{"formula": "α-quartz SiO₂(0001) with 9.7 geminal silanols per nm² and an OH-for-Cl exchange density of 6.3 nm⁻²", "case": "one impact of a neutral 50 eV Ar atom, perpendicular incidence, aimed 0.1 Å off the highest Si atom, path 1.97 Å from Cl (2.7 Å above the top) and 1.32 Å from H (1.7 Å above the top), substrate at 0 K", "xc": "r2SCAN molecular dynamics", "remark": "not checked against measurements; one trajectory, not a mean", "exit angle of the HCl (loose before the impact) ejected from the front (from the normal) [degrees]": 73, "final polar angle of the scattered Ar atom relative to the surface normal [deg]": 21, "angle between the incoming and outgoing velocity vectors of the reflected argon [deg]": 159}